rSCAN run on SnGe3 (space group R3m) finished: DOS within ~0.2 eV of EF = 0.034 states/eV per atom
HSE06+D3(BJ) run on TiPd3TeSe7 (space group Cm) finished: theoretical band gap = 0.00 eV